Simulation summary

| crystal | space group | theory | remark | formation energy per atom [eV/atom] | observed |
|---|---|---|---|---|---|
| SnIn₂MgS₄ | I-42m, no. 121 | PBEsol | - | -0.6 | - |
| PtSrAs₂ | P2/m, no. 10 | r2SCAN | - | -0.9 | - |
| SnAg₂Te₃ | Cmc2₁, no. 36 | PET-OMat-S (machine-learned potential) | - | -0.2 | - |
| Sn₂CaTe₃ | Immm, no. 71 | PBEsol | - | -0.7 | - |
| In₂CdGeSbAs₃ | Cm, no. 8 | HSE06 | - | -0.2 | - |
| SnCuMg₂ | P4/mmm, no. 123 | PBEsol | - | -0.1 | - |
| Ga2Al2AsSb3 | R3m | r2SCAN | - | -0.3 | - |
| PtPbSe | Pca21 | PET-MAD-S 1.6 (machine-learned potential) | - | -0.4 | - |
| NiTi₂ | I4/mmm, no. 139 | HSE06 | doubtful: it includes the strain energy of another functional's geometry | -0.3 | NiTi2 (Fd-3m): formation enthalpy -20 kcal/mol, or -0.289 eV/atom (298 K) |
| PdMo₂Si₃ | Amm2, no. 38 | PBEsol | - | -0.2 | - |
| GaSc₄YN₆ | Pmmm, no. 47 | r2SCAN | - | -1.7 | - |
| SnSr₂Se₃ | P-3m1, no. 164 | LDA | - | -1.5 | - |
| InWHf₂ | P4/mmm, no. 123 | r2SCAN | - | -0.2 | - |
| Ga₂CS | P-4m2, no. 115 | r2SCAN | - | -0.2 | - |
| Rh₆Zr₂B | Fm-3m, no. 225 | LDA | - | -0.9 | - |
| Ga₃PO₇ | R3m, no. 160 | r2SCAN | - | -2.2 | - |
| ZrNbTi2Si4 | Pm | optPBE-vdW | - | -0.7 | - |
| Ga₂In₂As₃Sb | Cmm2, no. 35 | PET-OMat-S (machine-learned potential) | - | -0.2 | - |
| Ti4CuZn | P4/mmm | PBEsol | - | -0.1 | - |
| Hf₂TaS₂Se₄ | P3m1, no. 156 | r²SCAN+rVV10 | - | -1.4 | - |
| SnNbS₂Se₂ | P-3m1, no. 164 | r²SCAN+rVV10 | - | -0.8 | - |
| Pt₃CoSi₈ | Pm-3m, no. 221 | AM05 | - | -0.6 | - |
| ZnGeAs₂ | Pna2₁, no. 33 | PBEsol | - | -0.1 | ZnGeAs2 (I-42d): formation enthalpy -73.2 kJ/mol |
| Al₂CuSe₃Cl | Cm, no. 8 | SevenNet-0 (machine-learned potential) | - | -0.9 | - |
| Zn₅MgO₆ | C222, no. 21 | BEEF-vdW | doubtful: it includes the strain energy of another functional's geometry | -1.7 | - |
| PdTiSi | P-62m, no. 189 | MACE-MPA-0 (machine-learned potential) | - | -0.8 | - |
| Al₄InSb₅ | R3m, no. 160 | LAK | doubtful: it includes the strain energy of another functional's geometry | -0.2 | - |
| Pt4ZnGa3Ge4 | P-43m | r²SCAN+SOC | - | -0.5 | - |
| GaHg₂LiTe₄ | I-42m, no. 121 | r2SCAN | - | -0.5 | - |
| AgYSe₂ | C2/m, no. 12 | r2SCAN | - | -1.4 | - |
| Nb4Ir4Ga2BiSb | I-4 | PBEsol | - | -0.4 | - |
| W₄La₂Si₃GeC₂ | I4mm, no. 107 | PBEsol | - | -0.4 | - |